Computed values

At the DFT (PBEsol) level, SnPbMg<sub>2</sub>S<sub>4</sub> (P2/m) shows an E<sub>form</sub> of -0.9 eV atom⁻¹.
At the HSE06 hybrid DFT level, ordered Hf<sub>0.5</sub>Zr<sub>0.5</sub>Ta<sub>2</sub> (F-43m) shows an E<sub>form</sub> of 0.1 eV atom⁻¹.
According to DFT (PBEsol), PdAu<sub>2</sub>SrGe (Imm2) has an E<sub>form</sub> of -0.6 eV atom⁻¹.
At the r2SCAN meta-GGA level, In<sub>4</sub>TiN<sub>5</sub> (I-4m2) shows an E<sub>form</sub> of -0.3 eV atom⁻¹.